Calculated properties

CaRh3Ge2 (P6/mmm), -1% uniaxial strain along [0001] by OFR2 → volume per atom 16.8 Å³/atom
Ag4Ge2S4TeSe (Cm), +2% biaxial strain in the (001) plane, other dimensions held by PET-MAD-S 1.6 (machine-learned potential) → E<sub>strain</sub> 6.403 meV per atom, mean in-plane stress (negative in compression) 2.044 GPa
Ba<sub>2</sub>Cu<sub>4</sub>S<sub>5</sub>SeSn<sub>2</sub>Te<sub>2</sub> (#1) by PET-OMat-S+D3(BJ) (machine-learned potential) (remark: without LO-TO splitting) → highest Γ-point phonon frequency 329 cm⁻¹
HfTiO4 (Cmmm) by HSE06 hybrid DFT → ρ<sub>calc</sub> 7.094 g/cm^3, mean distance to the closest neighbouring atom 1.979 Å, length of lattice vector a 6.602 Å, unit cell dimension b 6.665 Å, lattice parameter c 3.089 Å, ⟨d<sub>NN</sub>⟩ (Ti site, 6-fold coordination) 1.974 Å [experiment: HfTiO4 (Pbcn): density 7.21 g/cm³]
FeGa<sub>2</sub>HgSr (#123) by SevenNet-0 (machine-learned potential) (remark: not the ground state) → Hill shear modulus 18.40 GPa, Hill Young's modulus E<sub>H</sub> 49.82 GPa, elastic constant C<sub>11</sub> 122.3 GPa, elastic constant C<sub>12</sub> 35.64 GPa, elastic constant C<sub>13</sub> 19.20 GPa, elastic constant C<sub>33</sub> 120.0 GPa
fcc Ar (Fm-3m) by DFT-LDA (remark: doubtful) → hole eff. mass (directional harmonic avg.) 3.371 m_0
BaCrS<sub>2</sub> (#129), -3% biaxial strain in the (001) plane by TM → magnetic moment 0.99 μ_B/atom
C5H8O3S2 (P21/c) by DD-r2SCANH → calculated bandgap 6.09 eV
Cs2SiH6 (Fm-3m), +1% uniaxial strain along [001] by r2SCAN meta-GGA → volume per atom 17.3 Å³/atom
Ag<sub>2</sub>HfO<sub>4</sub>Rb<sub>2</sub> (#21) by r2SCAN meta-GGA → calculated lowest direct band-gap energy E<sub>dir</sub> 1.703 eV
In<sub>8</sub>Zn (#139), at 2 GPa by r2SCAN meta-GGA → calculated bandgap 0.00 eV
YNiPb (P63/mmc) by rev-vdW-DF2 → E<sub>form</sub> -0.44 eV per atom